Calculated properties

bare AlAs (001) slab with a c(4×4)β surface reconstruction, neutral P atom on As's site, 1.28 nm² cell by rev-vdW-DF2//r2SCAN+rVV10 (remark: r2SCAN+rVV10 missed its lab check) -> E_seg(8→1) (negative = favourable) 0.55 eV, segregation energy from the eighth atomic layer to the second atomic layer (a fourfold site next to two anions) (negative if favourable) 0.16 eV, segregation energy from the eighth atomic layer to the second atomic layer (a threefold site next to one anion) (negative if favourable) 0.28 eV, segregation energy from the eighth atomic layer to the fourth atomic layer (negative if favourable) -0.09 eV, energy of the substituent in layer 6 relative to layer 8 (negative if favourable) 0.01 eV